Simulation summary

With an optimally tuned hybrid (PBE-based), we obtain for Mg₂SeS [R3̄m, rhombohedral] a tuned SR EXX fraction of 37.0 % and a spatial spread of the Wannier orbital on which the hybrid functional is tuned of 2.26 Å².